Relaxed structures from a DFT study of the aqueous equilibrium [Sc(H2O)7]³⁺ + C10H12N2O8⁴⁻ ⇌ [Sc(C10H12N2O8)(H2O)]⁻ + 6 H2O; ligand, in any protonation state: ethylenediaminetetraacetate

They can include metastable forms and fragments. Learned potentials proposed many of the starting structures.

A dissolved species (10 C, 14 H, 2 N, 9 O and 1 Sc atoms, charge -1, singlet), relaxed in B3LYP-D4 in a continuum of water:
36
pbc="F F F"
Sc -0.078 -1.302 -0.17
O -1.028 -1.039 1.665
C -0.581 -0.304 2.623
O -1.159 -0.142 3.704
C 0.782 0.341 2.392
N 1.175 0.428 0.968
C 2.596 0.09 0.795
C 2.802 -1.422 0.838
O 1.767 -2.129 0.556
O 3.922 -1.887 1.094
C 0.845 1.751 0.39
C -0.645 1.871 0.134
N -1.108 0.802 -0.781
C -0.703 1.067 -2.18
C 0.565 0.337 -2.611
O 0.909 -0.675 -1.893
O 1.164 0.704 -3.629
C -2.561 0.588 -0.686
C -2.93 -0.82 -1.147
O -1.983 -1.687 -1.089
O -4.09 -1.07 -1.505
H 0.812 1.33 2.875
H 1.498 -0.297 2.932
H 3.24 0.588 1.539
H 2.924 0.42 -0.202
H 1.405 1.864 -0.548
H 1.173 2.563 1.061
H -0.87 2.867 -0.283
H -1.204 1.783 1.075
H -0.588 2.147 -2.364
H -1.489 0.712 -2.863
H -2.865 0.661 0.368
H -3.134 1.34 -1.252
O -0.233 -3.504 -0.404
H 0.555 -4.069 -0.402
H -0.885 -3.906 -1

A dissolved species (10 C, 16 H, 2 N, 10 O and 1 Sc atoms, charge -1, singlet), relaxed in B3LYP-D4 in a continuum of water:
39
pbc="F F F"
Sc 0.351 0.515 -0.981
O 4.424 0.258 0.193
C 3.182 0.258 0.172
O 2.471 0.822 -0.735
C 2.407 -0.487 1.254
N 1.018 -0.013 1.323
C 0.937 1.261 2.064
C -0.129 2.203 1.518
O -0.456 2.021 0.292
O -0.581 3.106 2.238
C 0.112 -1.032 1.899
C -1.334 -0.764 1.524
N -1.51 -0.711 0.056
C -1.481 -2.061 -0.541
C -0.082 -2.508 -0.945
O 0.765 -1.568 -1.154
O 0.159 -3.716 -1.101
C -2.737 -0.001 -0.327
C -2.619 0.564 -1.74
O -3.645 0.886 -2.362
O -1.425 0.704 -2.187
H 2.928 -0.404 2.222
H 2.411 -1.549 0.966
H 0.781 1.091 3.142
H 1.888 1.805 1.957
H 0.203 -1.056 2.999
H 0.428 -2.018 1.535
H -1.669 0.193 1.944
H -1.974 -1.547 1.965
H -1.939 -2.808 0.128
H -2.067 -2.061 -1.473
H -2.879 0.86 0.342
H -3.635 -0.636 -0.245
O 1.138 0.158 -3.171
O 0.727 2.584 -2.043
H 0.486 0.425 -3.838
H 1.236 -0.801 -3.282
H 1.671 2.755 -2.187
H 0.436 3.271 -1.421

A dissolved species (10 C, 16 H, 2 N, 10 O and 1 Sc atoms, charge -1, singlet), relaxed in B3LYP-D4 in a continuum of water:
39
pbc="F F F"
Sc 0.275 -0.302 -1.09
O 2.017 0.513 -0.174
C 2.072 1.637 0.438
O 3.107 2.122 0.923
C 0.769 2.425 0.496
N -0.429 1.58 0.327
C -1.467 2.297 -0.426
C -1.161 2.278 -1.921
O -0.368 1.35 -2.315
O -1.699 3.109 -2.671
C -0.929 1.083 1.628
C -0.058 -0.039 2.162
N 0.03 -1.16 1.201
C 1.201 -2.01 1.453
C 1.622 -2.746 0.184
O 1.214 -2.235 -0.919
O 2.346 -3.752 0.268
C -1.208 -1.964 1.195
C -2.242 -1.462 0.196
O -1.779 -0.782 -0.788
O -3.437 -1.763 0.339
H 0.828 3.145 -0.335
H 0.722 3.012 1.427
H -2.428 1.778 -0.297
H -1.601 3.334 -0.076
H -0.963 1.901 2.369
H -1.962 0.738 1.491
H -0.465 -0.385 3.128
H 0.958 0.325 2.36
H 1.031 -2.729 2.272
H 2.051 -1.375 1.742
H -1.652 -2.029 2.202
H -0.973 -2.992 0.88
O -0.463 -1.419 -3.022
O 1.929 -0.179 -2.763
H 1.677 0.432 -3.474
H -1.348 -1.769 -2.829
H 2.707 0.226 -2.346
H 0.078 -2.194 -3.238

A dissolved species (10 C, 16 H, 2 N, 10 O and 1 Sc atoms, charge -1, singlet), relaxed in B3LYP-D4 in a continuum of water:
39
pbc="F F F"
Sc 0.86 -0.721 0.266
O -0.263 -0.331 2.036
C -0.614 0.83 2.45
O -1.234 1.04 3.505
C -0.164 2.004 1.59
N 0.123 1.623 0.193
C 1.258 2.394 -0.332
C 2.581 1.819 0.168
O 2.542 0.601 0.568
O 3.608 2.516 0.135
C -1.078 1.749 -0.661
C -2.055 0.614 -0.411
N -1.424 -0.706 -0.633
C -1.283 -1.003 -2.072
C 0.027 -0.492 -2.659
O 0.982 -0.321 -1.822
O 0.127 -0.317 -3.884
C -2.15 -1.785 0.051
C -1.226 -2.965 0.341
O 0.029 -2.704 0.348
O -1.714 -4.081 0.585
H -0.905 2.819 1.641
H 0.756 2.376 2.064
H 1.19 3.466 -0.082
H 1.275 2.31 -1.428
H -0.756 1.757 -1.709
H -1.587 2.711 -0.476
H -2.425 0.648 0.621
H -2.933 0.74 -1.068
H -1.262 -2.094 -2.217
H -2.137 -0.615 -2.65
H -2.502 -1.42 1.027
H -3.033 -2.123 -0.516
O 2.097 -1.682 2.033
O 2.585 -2.033 -0.627
H 1.548 -1.653 2.833
H 2.848 -1.096 2.226
H 3.318 -2.27 -0.038
H 2.99 -1.604 -1.396

A dissolved species with 12 outer waters (10 C, 40 H, 2 N, 22 O and 1 Sc atoms, charge -1, singlet), relaxed in B3LYP-D4 in a continuum of water:
75
pbc="F F F"
Sc -0.301 -0.086 -0.177
O 1.489 0.723 0.583
C 1.638 1.878 1.106
O 2.726 2.309 1.531
C 0.401 2.762 1.127
N -0.855 1.985 1.077
C -1.882 2.706 0.313
C -1.67 2.519 -1.179
O -1.053 1.457 -1.529
O -2.114 3.362 -1.986
C -1.337 1.649 2.435
C -0.48 0.577 3.077
N -0.431 -0.651 2.253
C 0.752 -1.462 2.564
C 1.183 -2.291 1.366
O 0.615 -2.009 0.251
O 2.072 -3.15 1.499
C -1.663 -1.446 2.388
C -2.74 -1.054 1.387
O -2.343 -0.452 0.334
O -3.926 -1.369 1.603
H 0.48 3.389 0.227
H 0.425 3.437 1.998
H -2.869 2.276 0.539
H -1.921 3.778 0.565
H -1.334 2.547 3.078
H -2.379 1.317 2.357
H -0.872 0.354 4.084
H 0.546 0.941 3.214
H 0.599 -2.119 3.436
H 1.597 -0.801 2.801
H -2.063 -1.4 3.413
H -1.441 -2.503 2.176
O -1.177 -1.4 -1.873
O 1.219 -0.162 -1.948
H 0.775 0.034 -2.803
H -2.053 -1.712 -1.6
H 1.946 0.514 -1.889
H -0.65 -2.21 -2.068
O 4.666 0.777 0.212
H 4.019 1.212 0.814
H 4.448 -0.185 0.22
O -4.514 -2.874 3.795
H -5.253 -3.445 3.536
H -4.316 -2.326 2.993
O 2.915 -2.253 -2.528
H 3.388 -2.069 -3.354
H 2.314 -1.481 -2.388
O -0.175 3.742 -3.983
H -0.078 2.811 -4.268
H -0.925 3.689 -3.349
O -0.244 0.898 -4.049
H -0.743 1.121 -3.224
H -0.853 0.375 -4.592
O -3.054 5.811 -1.129
H -3.162 6.326 -1.942
H -2.725 4.931 -1.433
O 0.52 -3.596 -1.909
H 0.639 -3.162 -1.027
H 1.348 -3.358 -2.374
O 0.154 -6.309 -1.591
H 0.274 -5.337 -1.719
H -0.718 -6.5 -1.967
O 4.211 -1.969 -0.056
H 3.561 -2.419 0.52
H 3.837 -2.079 -0.96
O 3.274 1.586 -1.962
H 3.862 1.312 -1.206
H 3.8 1.457 -2.765
O 1.893 4.049 -2.062
H 2.366 3.193 -2.008
H 1.196 3.919 -2.743
O -2.269 -4.361 4.476
H -3.053 -3.824 4.211
H -1.515 -3.899 4.081

A dissolved species with 12 outer waters (10 C, 38 H, 2 N, 21 O and 1 Sc atoms, charge -1, singlet), relaxed in B3LYP-D4 in a continuum of water:
72
pbc="F F F"
Sc -0.324 0.828 -0.195
O -1.287 0.725 1.646
C -0.915 1.36 2.709
O -1.482 1.27 3.801
C 0.343 2.214 2.578
N 0.729 2.538 1.184
C 2.183 2.407 0.996
C 2.564 0.946 0.823
O 1.616 0.158 0.486
O 3.745 0.574 0.978
C 0.247 3.877 0.774
C -1.245 3.861 0.509
N -1.584 2.874 -0.542
C -1.202 3.35 -1.891
C 0.136 2.822 -2.4
O 0.611 1.785 -1.794
O 0.673 3.357 -3.375
C -3.006 2.497 -0.496
C -3.214 1.115 -1.099
O -2.151 0.41 -1.245
O -4.355 0.711 -1.373
H 0.228 3.128 3.181
H 1.14 1.621 3.05
H 2.759 2.86 1.819
H 2.475 2.919 0.068
H 0.793 4.172 -0.132
H 0.477 4.629 1.549
H -1.579 4.871 0.218
H -1.793 3.591 1.421
H -1.201 4.451 -1.938
H -1.944 3.004 -2.626
H -3.329 2.432 0.553
H -3.656 3.234 -0.997
O -0.216 -1.272 -0.628
H 0.661 -1.679 -0.845
H -0.884 -1.783 -1.136
O -0.553 -3.68 1.548
H 0.239 -3.13 1.774
H -0.373 -4.015 0.64
O -4.085 -2.073 -0.684
H -4.253 -1.159 -0.999
H -3.589 -1.951 0.163
O -2.627 -1.795 1.654
H -2.192 -0.918 1.692
H -1.89 -2.447 1.594
O -1.916 -2.877 -2.158
H -2.755 -2.625 -1.692
H -1.795 -2.218 -2.88
O 3.9 -2.155 0.505
H 4.82 -2.447 0.421
H 3.936 -1.177 0.653
O -1.372 -0.655 -3.75
H -1.684 -0.187 -2.948
H -0.391 -0.617 -3.678
O 1.42 -0.437 -3.376
H 1.296 0.362 -2.824
H 1.669 -1.145 -2.747
O 5.771 2.285 1.744
H 6.217 2.548 0.925
H 5.033 1.702 1.448
O 2.011 -2.526 -1.48
H 1.536 -3.377 -1.367
H 2.718 -2.486 -0.793
O 1.575 -2.087 2.17
H 1.453 -1.282 1.622
H 2.418 -2.436 1.823
O 0.028 -4.471 -1.078
H -0.055 -5.399 -1.343
H -0.697 -3.988 -1.546
O -0.907 -5.696 3.374
H -0.753 -4.985 2.703
H -0.167 -6.309 3.256
